SrPtIn (Pnma), (100) surface, ending in Sr over In | r2SCAN | outward displacement of the outermost Sr atoms relative to the slab centre: -0.11 angstrom
Ag$_{2}$BeGeS$_{4}$ (I$\bar{4}$), substitutional fluorine impurity at the sulfur site | r²SCAN with HSE06 band edges | number of unpaired spins in charge state +1: 0.00 | number of unpaired spins in charge state 0: 1 | number of unpaired spins in charge state -1: 0.00
w-aluminum nitride, defect pair of a substitutional silicon impurity at the aluminum site and a substitutional zirconium impurity at the aluminum site | r2SCAN | ε(2+/+) − E$_{v}$: 3.38 eV | ε(+/0) − E$_{v}$: 4.11 eV
ZnSn$_{2}$O$_{5}$ (Cmcm), tin on the zinc site | HSE06 (remark: further charges may be stable) | ε(2+/+) − E$_{v}$: 2.65 eV | E$_{c}$ − ε(2+/+): 0.09 eV | ε(+/0) − E$_{v}$: 2.72 eV | E$_{c}$ − ε(+/0): 0.02 eV
Zn$_{3}$BeTe$_{4}$ (I$\bar{4}$2m), (102)-oriented surface, terminated by Te over Zn$_{3}$BeTe$_{2}$ | r²SCAN+rVV10 | tensile surface stress τ averaged over in-plane directions: 0.3 N/m
Ba$_{2}$Cu$_{2}$HfSe$_{5}$ (C2/m), (010)-oriented surface, terminated by Ba$_{2}$Cu$_{2}$HfSe$_{5}$ over Ba$_{2}$Cu$_{2}$HfSe$_{5}$, from the bulk band edges | r²SCAN+rVV10 | ionization potential: 3.88 eV
Ag$_{2}$MgGeS$_{4}$ (I$\bar{4}$), substitutional antimony impurity at the germanium site | r²SCAN with HSE06 band edges | zero-phonon line for hole capture in charge state 0: 1.35 eV | reorganization energy for hole capture by the q = 0 defect: 0.38 eV | average vibrational quantum for hole capture by a center of charge 0: 34 meV | lower-bound estimate of the Huang–Rhys parameter S for hole trapping in charge state 0: 11.2 | classical nonradiative hole-trapping barrier (defect charge 0 before capture): 0.61 eV | vertical emission energy for radiative hole capture by the 0 state: 0.97 eV
L12 NiPt$_{3}$ (Pm$\bar{3}$m), dilute-limit Pd incorporation | r2SCAN (remark: it replaces Ni) | dissolution enthalpy under solute-saturated conditions: 0.04 eV | misfit volume ΔV: 4.0 Å³ per solute atom | solute magnetic moment: 0.2 Bohr magnetons
ZnBeGe2N4 (I-4), Li on Zn's site, in equilibrium with the phases into which the crystal would decompose | r²SCAN with HSE06 band edges (remark: further charges may be stable) | formation energy in the 0 charge state with the Fermi level at the valence band maximum: 2.16 eV | formation energy in the -1 charge state with the Fermi level at the valence band maximum: 2.78 eV
molybdenite (molybdenum disulfide) (P6$_{3}$/mmc), defect pair of a substitutional nitrogen impurity at the sulfur site and a substitutional niobium impurity at the molybdenum site | HSE06 | magnetic moment (q = 0): 0 Bohr magnetons | magnetic moment (q = -1): 1 Bohr magnetons | magnetic moment (q = -2): 0 Bohr magnetons
SrRhF$_{6}$ (P$\bar{1}$), (10$\bar{1}$)-oriented surface, terminated by F over F, F and SrRh, from the bulk band edges | r2SCAN | electron affinity χ: 7.58 eV
Ag2InAlO4 (P-3m1), Sn on In's site, in equilibrium with the phases into which the crystal would decompose | r²SCAN with HSE06 band edges | formation energy for E$_{F}$ in the middle of the band gap: -0.03 eV
Ti4TaC5 (I4/m), (110) surface, ending in TiC over TiC and TaC | r2SCAN | workfunction: 3.68 eV
Zr3Ta3N (Fd-3m), (110) surface, ending in 2 Zr over TaN | r2SCAN | workfunction: 3.54 eV
Ca$_{2}$NbMoO$_{6}$ (C2/m), (100)-oriented surface, terminated by 2 O over NbMo, from the bulk band edges | r²SCAN+U | ionization potential: 4.53 eV
Zr$_{3}$Zn$_{3}$C (Fd$\bar{3}$m), neutral zinc vacancy defect, in the zinc-rich limit, 32e position at fractional coordinates 0.2, 0.2, 0.2 | r2SCAN | defect formation energy without geometry optimisation: 2.26 eV